Task: estimate the r²SCAN+rVV10 with PBEsol's Born charges and ε∞ result for an anatase-phase TiO2/ZrO2 superlattice with (001) interfaces (3 and 1 cation planes in turn, stress-free, space group C2, the ideal anatase cell's axes a ≤ b, single domain at 0 K and fixed strain) (remark: this method missed its lab check; the cell is polar, so this may be a frozen ferroelectric's response; its symmetry isn't settled).
Answer: lowest principal static k-value 21.2, intermediate principal value of the static permittivity tensor 55.1 and largest principal static dielectric constant 63.6

Task: estimate the DFT-LDA result for rutile-phase TiO2 doped substitutionally with 2 La in place of Ti and interstitially with 2 H per 8 formula units (lowest arrangement found, stress-free, space group P-1, the ideal rutile cell's axes a ≤ b, single domain at 0 K and fixed strain) (remark: the same calculation in r2SCAN+rVV10 missed its lab check; the rutile cell is probably only metastable; the rutile cell is partly reconstructed; functionals disagree over twofold along one direction; functionals disagree on whether it's polar; undoped rutile TiO2 comes out much too soft).
Answer: lowest principal static k-value 15.9, intermediate principal value of the static permittivity tensor 54.1 and largest principal static dielectric constant 72.4